hexagonal tantalum(III) nitride (space group P-6m2), solute Mg atoms, rich limits set by the pure elements or spontaneous vacancies, ignoring other compounds; optB86b-vdW on r²SCAN geometries (remark: not checked against measurements); equilibrium activation energy for diffusion by the interstitial mechanism, relative to its most stable site (Ta-rich limit): 10.44 eV; equilibrium activation energy for diffusion by the interstitial mechanism, relative to its most stable site (N-rich limit): 13.11 eV
cubic columbium carbide (space group Fm-3m), solute Zn atoms, rich limits set by the pure elements or spontaneous vacancies, ignoring other compounds; optB86b-vdW on r²SCAN geometries (remark: not checked against measurements; this route is in doubt); equilibrium activation energy for diffusion by the interstitial mechanism, relative to its most stable site (Nb-rich limit): 6.41 eV; equilibrium activation energy for diffusion by the interstitial mechanism, relative to its most stable site (C-rich limit): 6.54 eV
cubic tungsten mononitride (space group Pm-3m), solute In atoms, rich limits set by the pure elements or spontaneous vacancies, ignoring other compounds; RPBE on r²SCAN geometries (remark: not checked against measurements); equilibrium activation energy for diffusion by the interstitial mechanism, relative to its most stable site (W-rich limit): 5.94 eV; equilibrium activation energy for diffusion by the interstitial mechanism, relative to its most stable site (N-rich limit): 6.41 eV
tetragonal Ta4N5 (space group I4/m), solute Ca atoms, rich limits set by the pure elements or spontaneous vacancies, ignoring other compounds; RPBE on r²SCAN geometries (remark: not checked against measurements); equilibrium activation energy for diffusion by the interstitial mechanism, relative to its most stable site (Ta-rich limit): 4.89 eV; equilibrium activation energy for diffusion by the interstitial mechanism, relative to its most stable site (N-rich limit): 6.66 eV